Computed values

## m-hafnia, C at an interstitial site, net spin moment: 0 μB for charge 0, 1 μB for charge -1, metastable defect configuration for charge 0
DD-r²SCAN results
remark: a lower electronic state was found; one charge is never the lowest (negative U); the host also self-traps holes; such values missed their lab check
emission linewidth at 0 K for hole capture by the -1 charge state: 0.60 eV

## silicon (Si), N at an interstitial site, total magnetic moment 0 μB for q = +1 and 1 μB for q = 0
HISS results
remark: such values missed their lab check
PL FWHM (0 K, electron capture, initial charge +1): 0.04 eV
emission linewidth at 0 K for hole capture by the 0 charge state: 0.15 eV

## beta-silicon nitride, complex formed by a vacant N site and a vacant Si site, 3-coordinate N site, mean N–Si bond length 1.74 Å, spin-only moments 1 μB (charge 0) and 0 μB (charge -1), charge 0 in a higher-lying local minimum
DD-r²SCAN results
remark: such values missed their lab check
PL FWHM (0 K, electron capture, initial charge 0): 0.70 eV
emission linewidth at 0 K for hole capture by the -1 charge state: 0.65 eV